With MACE-MPA-0 (machine-learned potential), we obtain for Ge3Si (#156) (-1.2% (0001) biaxial strain) a lowest optical phonon at the zone centre (negative if imaginary) of 60.56 cm⁻¹. Calculations on RuAs4 (#14) (-2% (100) biaxial strain) with DFT (PBE) yield a lattice constant a of 5.174 Å, a lattice constant b of 4.990 Å, a lattice constant c of 7.419 Å, a density of 7.051 g/cm³, a mean distance to the nearest neighbour of 2.434 Å and a shortest distance from As to its first shell of neighbours of 2.424 Å.